compound, symmetry, system, method, remark, result
Ir3 Zn7, P-1, "Hg dopant on a Zn site (site 4 of 4), on 1 of 21 sublattice sites", SCAN+rVV10, -, density of states within about 0.4 eV of the Fermi level 0.285 states/eV per atom
La1 Mg10 Pd2, P-1, "neutral vacant Pd site, 26-site supercell", mBEEF, -, density of states within about 0.4 eV of the Fermi level 0.531 states/eV per atom
Pb2Si2GeC3, Amm2, -, WC, -, density of states within about 0.4 eV of the Fermi level 0.307 states/eV per atom
Co2 Rh1, Fd-3m, "neutral Rh antisite on the Co site, 24-site supercell", r2SCAN meta-GGA, -, density of states within about 0.4 eV of the Fermi level 0.791 states/eV per atom; spin polarisation near the Fermi level -69.30 %; net spin moment of the cell 38.03 μB; largest spin moment on one atom 2.118 μB
Co2 Nb1 Pt1, P4/mmm, -, r2SCAN meta-GGA, -, density of states within about 0.4 eV of the Fermi level 0.458 states/eV per atom; spin polarisation near the Fermi level -16.77 %; largest spin moment on one atom 0.806 μB
Al1 La3 O1, Pm-3m, "N dopant on an O site, on 1 of 8 sublattice sites", r2SCAN meta-GGA, -, density of states within about 0.4 eV of the Fermi level 0.600 states/eV per atom
Ca2Ag5Zn5, Pmmm, "Sr substituting for Ca (next to 10 Ag and 8 Zn), 1 in 4", vdW-DF-C09, -, density of states within about 0.4 eV of the Fermi level 0.419 states/eV per atom
Au5 Pd5 Sr2, Pmmm, -, r2SCAN meta-GGA, -, density of states within about 0.4 eV of the Fermi level 0.417 states/eV per atom
Ca2 Cu1 Pt4 Si3, P-4m2, -, HSE06 hybrid DFT, -, density of states within about 0.4 eV of the Fermi level 0.426 states/eV per atom
pentaniobium trisilicide, Fmmm, -, r2SCAN meta-GGA, -, density of states within about 0.4 eV of the Fermi level 0.392 states/eV per atom
HfTi3S2Se4Te2, Cm, -, r²SCAN+D3(BJ), doubtful, density of states within about 0.4 eV of the Fermi level 0.289 states/eV per atom
AmOBr, P4/nmm, -, r2SCAN meta-GGA, doubtful, density of states within about 0.4 eV of the Fermi level 0.762 states/eV per atom; spin polarisation near the Fermi level 100 %
S4 Sn1 Y5, I4/m, "Se dopant on a S site, on 1 of 12 sublattice sites", DFT (PBEsol), -, density of states within about 0.4 eV of the Fermi level 0.386 states/eV per atom
Ga4 Sc1 Zr1, Imm2, "Ta dopant on a Sc site, x_Ta = 12.5%", HISS, -, density of states within about 0.4 eV of the Fermi level 0.262 states/eV per atom
La12Pd25PtZn8, Pm-3m, -, HISS, -, density of states within about 0.4 eV of the Fermi level 0.314 states/eV per atom
α-molybdenum diboride, -, "Ga dopant on a Mo site, on 1 of 8 sublattice sites", r²SCAN+SOC, -, density of states within about 0.4 eV of the Fermi level 0.446 states/eV per atom
elemental tantalum, P63/mmc, -, r²SCAN+SOC, -, density of states within about 0.4 eV of the Fermi level 0.732 states/eV per atom
MoCo3Si4, R3, -, DFT (PBEsol), -, density of states within about 0.4 eV of the Fermi level 0.749 states/eV per atom
Ga3 U1, Pm-3m, "neutral vacant U site, 32-site supercell", r2SCAN meta-GGA, -, density of states within about 0.4 eV of the Fermi level 0.475 states/eV per atom; spin polarisation near the Fermi level -3.34 %; net spin moment of the cell 2.262 μB; largest spin moment on one atom 2.394 μB
Hf3 N4 Sc2, P-3m1, -, r2SCAN meta-GGA, -, density of states within about 0.4 eV of the Fermi level 0.290 states/eV per atom
Al2 C3 Nb2 Ti3, R-3m, "neutral C self-interstitial, 40-site supercell", HISS, -, density of states within about 0.4 eV of the Fermi level 0.289 states/eV per atom
In1 Ir1 Y4, F-43m, "Ag dopant on an Ir site, on 1 of 4 sublattice sites", MS-B86bl, -, density of states within about 0.4 eV of the Fermi level 0.872 states/eV per atom
Sn1 Ti2, P63/mmc, "Si dopant on a Sn site, on 1 of 12 sublattice sites", DFT-LDA, -, density of states within about 0.4 eV of the Fermi level 0.975 states/eV per atom
PdNiGa, P4/nmm, "Zn substituting for Pd, 1 in 8", r2SCAN meta-GGA, -, density of states within about 0.4 eV of the Fermi level 0.491 states/eV per atom
C3 O1 Sc8 Se3, R-3m, -, r2SCAN meta-GGA, -, density of states within about 0.4 eV of the Fermi level 0.360 states/eV per atom
Al2 Ni1 Ru4 Ti1, R-3m, "neutral vacant Al site, 32-site supercell", r2SCAN meta-GGA, -, density of states within about 0.4 eV of the Fermi level 0.818 states/eV per atom
ordered PtSe1.2Te0.8, P-1, "As dopant on a Se site (site 2 of 3), on 1 of 12 sublattice sites", r²SCAN+rVV10, -, density of states within about 0.4 eV of the Fermi level 0.289 states/eV per atom
ZrMoZn4, F-43m, "neutral Zr-on-Zn antisite, 24-atom cell", DFT-LDA, "doubtful: the average over energy may be far from the value at the Fermi level itself, and can even change the other way", density of states within about 0.4 eV of the Fermi level 0.586 states/eV per atom
Co5 Mo2 Rh1, Amm2, -, HSE06 hybrid DFT, -, density of states within about 0.4 eV of the Fermi level 0.523 states/eV per atom; spin polarisation near the Fermi level 7.91 %; largest spin moment on one atom 1.708 μB
ZrTiWTe6, P312, -, r²SCAN+rVV10, -, density of states within about 0.4 eV of the Fermi level 0.579 states/eV per atom
La1 Mg1 Sn2, I-42m, "Zn dopant on a Mg site, on 1 of 8 sublattice sites", HSE06 hybrid DFT, -, density of states within about 0.4 eV of the Fermi level 0.231 states/eV per atom
Al1 Sr1, Cmcm, "neutral C at an interstitial site, 32-site supercell", r2SCAN meta-GGA, -, density of states within about 0.4 eV of the Fermi level 0.631 states/eV per atom